DFT results

According to N12, Ga₂AlInAs₃Sb (space group Cm) (remark: doubtful: it includes the strain energy of another functional's geometry) has an enthalpy of mixing ΔH_mix from the Cmm2 end members Ga₂Al₂As₃Sb and Ga₂In₂As₃Sb of 5.408 meV/atom.